Computed values

We ran MS-PBEl on Y_Mo in D019 MoIr3 (1 in 6) and found that its substitution energy is 0.04 eV.

When the (110) surface of Fe3PtPd2 in Pmmm (6.5 Å film) is calculated with r2SCAN, the work function is 4.80 eV.

When neutral Si_Au (4-fold site) in Y3Au4Si4 in #71 (33-atom cell, from the pure elements) is calculated with PBEsol, the defect formation energy is 0.81 eV.

We ran r2SCAN on the (100) surface of BaAl2Te4 in P4/nbm (4.2 Å film) and found that its surface energy is 0.23 J/m².

We ran HSEsol on the (11-20) surface of In3Ga2PSb4 in R3m (4.4 Å film) (remark: doubtful: this k-mesh is coarse for a metal) and found that its ionization potential is 5.41 eV.

When Ca substituting for Rb in RbKAuSb in P21/m (1 in 8) is calculated with HSE06, the computed widest gap near the Fermi level is 0.568 eV, the net spin moment of the cell is 1 μB and the largest spin moment on one atom is 0.038 μB.

We ran r2SCAN on neutral V_Ag (5-fold site) in Ca2Ag3AlSn4 in #115 (30-atom cell) and found that its mean outward shift of the defect site's first shell of neighbours is -0.162 Å and its largest shift of a host atom is 0.338 Å.

We ran HSE06 on the (110) surface of Ru4RhAl5 in P4/mmm (8.4 Å film) and found that its computed band gap is 0.00 eV.

We ran r²SCAN+D3(BJ)-ATM+SOC on a sheet of HfTaSnSe6 in Cm (2 layers) and found that its density of states within about 0.2 eV of the Fermi level is 0.236 states/eV per atom.

We ran BLYP on the (001) Ag3Te2 surface in #113 (20.5 Å film) and found that its work function is 4.72 eV.

We ran r2SCAN on Ti3CuGa3 in C2/m and found that its energy of formation is -0.40 eV per atom.

We ran r2SCAN on the (100) Co2NiAl5 surface in #107 (7.9 Å film) and found that its surface energy is 1.58 J/m².

We ran TM on neutral Li_i in K4CdCl6 (potassium hexachlorocadmate) in #167 (44-atom cell) (remark: doubtful: the moment doesn't fit the electron count, so bands are partly filled on this k-mesh) and found that its net spin moment of the cell is 0.750 μB and its largest spin moment on one atom is 0.122 μB.

We ran r²SCAN+rVV10 on a sheet of InPbClI2 in Cmcm (1 layer) and found that its energy of formation is -0.88 eV per atom.

We ran r2SCAN on Pd_Al in L12 Pt3Al (6.25% Pd) and found that its density of states within about 0.4 eV of the Fermi level is 0.644 states/eV per atom.

We ran PBEsol on neutral V_Ag (site 3 of 4) in Ag7Al in #2 (24-atom cell) and found that its density of states within about 0.4 eV of the Fermi level is 0.284 states/eV per atom.

We ran mBEEF on VHf4TaC6 in #1 and found that its density of states within about 0.4 eV of the Fermi level is 0.305 states/eV per atom.

We ran PBEsol on Si_Al (next to 1 Ni and 7 Ru) in Ru6NiAl7 in #148 (1 in 14) and found that its substitution energy is -0.59 eV.

We ran HSE06 on the (100) Na2HgSnSe4 surface in #82 (10.1 Å film) and found that its surface energy is 0.20 J/m².

We ran MS-PBEl on PbCdSn2S4 in #12 and found that its volume is 24.8 Å³ per atom.

We ran r2SCAN on the (100) surface of W2MoVO8 in Cmm2 (10.2 Å film) (remark: doubtful: differences from other cells or methods may come from unequal k-meshes, smearings or other settings) and found that its largest spin moment on one atom is 1.380 μB.

We ran PBEsol on RbCdSbBr2Cl4 in #5 and found that its transverse speed of sound in a polycrystal is 1.156 km/s and its elastic Debye temperature is 119.8 K.

We ran HSE06 on the (001) BaPt4In6 surface in #121 (10.0 Å film) and found that its work function is 4.04 eV.

We ran r2SCAN on the (10-10) TiMn2O6 surface in #162 (4.1 Å film) (remark: not the ground state) and found that its mean distance to the nearest neighbour is 1.820 Å, its distance between the film's outermost nuclei is 2.837 Å and its shortest distance between two atoms is 1.800 Å.